Computed values

formula  space group  system  theory  remark  result
interstitial F atom beneath the ScSi(010) surface with Sc termination  -  c < a < b setting, F coverage 1.7 nm⁻², lowest-energy site at depth ≤ 2.15 Å  RPBE on rescaled rev-vdW-DF2 geometries  the same calculation in rev-vdW-DF2 missed its lab check on pure metals; run without spin, though it may be magnetic; metastable, as a structure with a displaced host atom lies lower  energy of absorption per F atom from HF gas, releasing ½ H2 gas (negative for exothermic uptake) 1.53 eV; energy relative to the adsorbed state F* 3.59 eV
Cd-doped GaSb (F-43m, 6.25% of Ga sites substituted, 1.1×10²¹ cm⁻³)  -  ordered doping with neutral centers, lattice parameters constrained to undoped r2SCAN+rVV10 values, excluding spin-orbit coupling  TASK on r²SCAN geometries  the same calculation in HSE06 missed its lab check  blue shift of the absorption edge 0.674 eV; m*h,opt 0.342 m_0; plasma energy Ep without background dielectric screening 2.10 eV
zinc blende GaAs  F-43m, No. 216  H-Mg pair (H_i–Mg_Ga), charge -1, spin 1/2, about Cs symmetry, nucleus: H with 1 As at 1.71 Å and 1 Mg at 2.08 Å, part of the defect and with the most spin  HSE06  this charge is never the stable one; not fully relaxed  smallest-magnitude principal value of the ¹H hyperfine tensor 418 MHz; intermediate-magnitude principal value of the ¹H hyperfine tensor 421 MHz; largest-magnitude principal value of the ¹H hyperfine tensor 423 MHz
non-polar orthorhombic (Pbcn) Hf0.5Zr0.5O2 with Se on 6.25% of the anion sites  -  fully relaxed, single Hf16Zr16O60Se4 SQS  r²SCAN+rVV10  -  cell volume per cation 38.13 Å^3
AlH(N(CH3)2)2 adsorbed on Al-terminated D023-ZrAl3(110)  -  -  RPBE//rev-vdW-DF2  the same calculation in rev-vdW-DF2 missed its lab check on binding energies  harmonic-oscillator adsorption free energy at 10 Pa, 200 °C -0.20 eV; harmonic-oscillator adsorption free energy at 10 Pa, 300 °C 0.12 eV; harmonic-oscillator adsorption free energy at 10 Pa, 400 °C 0.43 eV
h-BN  P63/mmc  C on N's site next to C on N's site, at the measured lattice, charge +1, spin 1/2, about C2v symmetry, nucleus: B with 3 N at 1.43 to 1.46 Å, 2.92 Å from the atom with the most spin, mean of 2 alike  PBEsol on HSE06 geometries  -  isotropic ¹¹B hyperfine coupling constant -2.93 MHz; axial part b of the boron-11 hyperfine tensor (where A∥ = a + 2b) -0.53 MHz; boron-11 quadrupole coupling constant (QCC) 3.51 MHz; local spin population from Voronoi analysis 0.007 electrons
Cu(P(CH3)3)Cp adsorbed on Al-terminated θ-CuAl2(001) precovered with 6.6 CH3 per nm²  -  supercell area of 1.83 nm²  rev-vdW-DF2  -  q_Bader(ads) 0.03 e; change in surface work function after adsorption -0.21 eV; harmonic ν_max of the adsorbate 3152 cm⁻¹
surface step SiH3N(CH3)2* → N(CH3)2* + SiH3* on Si-terminated tetragonal MoSi2(112) with a preadsorbed CO coverage of 8.1 nm⁻²  -  supercell area of 1.24 nm²  harmonic transition-state theory on optB88-vdW//rev-vdW-DF2  the same calculation in rev-vdW-DF2 missed its lab check on clean surfaces' barriers; the surface itself rearranges; the layer rearranges into a lower form than its reference; the layer has a lower arrangement that the search missed; counts from the reactant's rearranged layer; the top may be too high, as its layer is in a higher form than the reactant's; may include a further rebuilding of the surface; may be too fast, as any rise to the separated fragments isn't counted  log10(k1/s⁻¹), forward step, T = 200 °C -18.9; log10(k1/s⁻¹), forward step, T = 300 °C -13.9; log10(k1/s⁻¹), forward step, T = 400 °C -10.3
polar orthorhombic (Pca21) HfO2 with Sn on 6.25% of the cation sites  -  (001) film, in-plane biaxial strain 0%, a single quasi-random Hf30Sn2O64 configuration  LDA  not checked against measurements  mean static k value at fixed strain 21.0; κ along the surface normal of the film (static, fixed strain) 21.2; mean high-frequency relative permittivity 5.16; εaa(0) at fixed strain, a being the long axis 18.7; static dielectric constant along b at fixed strain 23.0; static dielectric constant along the polar c axis at fixed strain 21.2
non-crystalline CaMgSi2O6  -  one He atom, at one cell's bottleneck, in a ring of 1 Ca, 2 Mg, 3 Si and 6 O atoms, centred 1.65 Å from the nearest atom of the undisturbed glass, closest contact He to Ca 2.12 Å  transition-state theory on r²SCAN+rVV10  not checked against measurements; a learned potential made the glass; bonds of the glass change; uncertain by an order of magnitude or more; a real film may be far more permeable  log₁₀ gas permeability in mol·m/(m²·s·Pa), that cell, dilute limit, 25 °C -28.1; log₁₀ gas permeability in mol·m/(m²·s·Pa), that cell, dilute limit, 200 °C -22.6; log₁₀ gas permeability in mol·m/(m²·s·Pa), that cell, dilute limit, 400 °C -19.9; log₁₀ gas permeability in mol·m/(m²·s·Pa), that cell, dilute limit, 900 °C -17.1
SiHOC(CH3)(CHC(CH3)(O))* → SiOC(CH3)(CHC(CH3)(O))* + H* on Ru(10-11)  -  -  r²SCAN+rVV10//rev-vdW-DF2  not checked against measurements  reaction energy at infinite separation of the adsorbed species -0.78 eV
(001)-oriented polar orthorhombic ZrO2 (space group Pca2_1) between short-circuited (110)-oriented tungsten electrodes  -  8 cation planes thick, bcc W strained to fit the film, abrupt single-domain model, polarization counted from cubic fluorite, with 1/2 O added for each outermost cation at its top interface, polarized away from the top interface  TASK on r²SCAN+rVV10 geometries  the same calculation in HSE06 missed its lab check  electron barrier height for polarization directed away from the interface 1.83 eV; Φn (P pointing toward the interface) 2.25 eV; depth of the valence-band maximum below the electrode Fermi level (P away from the interface) 3.29 eV; hole injection barrier at the electrode to which the polarization points 2.87 eV